Calculated properties

amorphous SiO2 with a surface OH concentration of 4.1 × 10¹⁴ cm⁻², etch step (*O)2SiF2 + H2O(g) → (*O)SiF2(OH) + *OH (H2O breaking the Si-O back bond; once the site has reacted with 1 HF), initial bond lengths at one Si site: Si–F 1.57 and 1.57 Å, Si–O 1.61 and 1.61 Å, cell area 1.45 nm²
functional: r²SCAN+rVV10
remark: one patch of a glass that a learned potential made; one site of one small amorphous model; the surface is metastable, as it has a lower form
d(Si–O) of the new bond in the product: 1.60 Å
d(O–H) of the new bond in the product: 0.96 Å